Simulation summary

With r2SCAN hyperfine tensors, we obtain for NV⁻ in diamond with side Si+Si+Si at (+0.8, +0.8, 0)% strain, 0.7% ¹³C and 10% ²⁹Si a nuclear-spin memory qubits per defect center of 0.517.